Calculated properties

(001) tetragonal OsGa3 surface (P4_2/mnm, #136) / r2SCAN+rVV10 (remark: may be polar) / surface energy σ 1.86 J/m^2
(210) orthorhombic DyNiSn surface (Pnma, #62), no spin / DFT-r2SCAN / surface energy σ 1.31 J/m^2
Sc3Ga5O12 (Ia-3d), (100) surface / DFT-r2SCAN / surface energy σ 1.43 J/m^2
(001) orthorhombic UFeB4 surface (Pbam, #55) / r2SCAN+rVV10 / surface energy σ 3.07 J/m^2
Ce3Te4 (I-43d), (100) surface / DFT-r2SCAN / surface energy σ 0.51 J/m^2
(530) orthorhombic CdZn4S5 surface (Cmc2_1, #36) / DFT-r2SCAN / surface energy σ 0.47 J/m^2
(0001) rhombohedral InAsTe3 surface (R3m, #160) / r2SCAN+rVV10 / surface energy σ 0.18 J/m^2
(010) orthorhombic Cs12FeIr3F28 surface (Immm, #71) / DFT-r2SCAN / surface energy σ 0.21 J/m^2
(011) monoclinic Ba3Sn2S7 surface (P2_1/c, #14) / r2SCAN+rVV10 / surface energy σ 0.55 J/m^2
(001) orthorhombic HfZr2Ir3 surface (Immm, #71) / DFT-r2SCAN / surface energy σ 1.65 J/m^2
Bi2NiO6 (P42/mnm), (100) surface / r2SCAN+U / surface energy σ 1.13 J/m^2
(001) D022 NbAl3 surface / DFT-r2SCAN / surface energy σ 2.27 J/m^2
(001) orthorhombic Ca2SnO4 surface (Pbca, #61) / DFT-r2SCAN / surface energy σ 0.96 J/m^2
(010) orthorhombic Ag2BiO3 surface (Pnn2, #34) / DFT-r2SCAN / surface energy σ 0.76 J/m^2
(111) cubic Y15ScAu16 surface (Fm-3m, #225) / DFT-PBEsol / surface energy σ 1.23 J/m^2
(101) tetragonal Cu3GeSe4 surface (I-42m, #121) / DFT-r2SCAN / surface energy σ 0.49 J/m^2
fcc La (Fm-3m), (311) surface / DFT-r2SCAN / surface energy σ 0.80 J/m^2
NaLi3Nb8O22 (P1), (1-22) surface / DFT-r2SCAN / surface energy σ 0.93 J/m^2
(111) cubic Ta3W13 surface (Pm-3m, #221) / DFT-r2SCAN / surface energy σ 3.85 J/m^2
CuPd5Te8 (F-43m), (111) surface / DFT-r2SCAN / surface energy σ 0.39 J/m^2
(10-10) Zr2PbC MAX phase surface / DFT-r2SCAN / surface energy σ 1.48 J/m^2
Eu2In3Al (P3m1), (01-13) surface / DFT-r2SCAN / surface energy σ 0.88 J/m^2
(11-2) monoclinic Ta2NiSi2 surface (C2/m, #12), no spin / DFT-r2SCAN / surface energy σ 2.43 J/m^2
(110) cubic Gd3SnO surface (Pm-3m, #221) / r2SCAN+rVV10 / surface energy σ 1.20 J/m^2
(01-18) rhombohedral ZnInAsSe surface (R3m, #160) / DFT-r2SCAN / surface energy σ 0.47 J/m^2
Na2Pb2S3 (R-3m), (01-12) surface / r2SCAN+rVV10 / surface energy σ 0.42 J/m^2
NiAgSn2 (P-3m1), (10-10) surface, no spin / DFT-r2SCAN / surface energy σ 0.96 J/m^2
(130) orthorhombic Hf3SiC surface (Cmcm, #63) / DFT-r2SCAN / surface energy σ 1.93 J/m^2
(21-30) hexagonal Nb2Co3Ge surface (P6_3/mmc, #194), no spin / DFT-PBEsol / surface energy σ 2.74 J/m^2
(02-1) triclinic Cd3Bi4As2 surface (P-1, #2) / r2SCAN+rVV10 / surface energy σ 0.40 J/m^2
(33-61) hexagonal Ba2NiSi3 surface (P-62m, #189), no spin / DFT-r2SCAN / surface energy σ 0.84 J/m^2
(10-1) monoclinic BiCu8In7Se8S8 surface (C2, #5) / DFT-r2SCAN / surface energy σ 0.40 J/m^2